| formula | symmetry | functional | result |
|---|---|---|---|
| BaPbZrSnO6 | Pmm2 | GGA-PBEsol | ρ 7.610 g/cm^3; avg. NN distance rNN 2.187 angstrom; lattice parameter a 5.822 angstrom; lattice parameter b 5.848 angstrom; c lattice constant 4.169 angstrom; ⟨d⟩ from the Sn site to its 5 NNs 2.055 angstrom |
| C2VZr | P4/nmm | GGA-PBEsol | ρ 6.338 g/cm^3; avg. NN distance rNN 2.078 angstrom; lattice parameter a 3.153 angstrom; c lattice constant 8.757 angstrom; ⟨d⟩ from the V site to its 6 NNs 2.173 angstrom |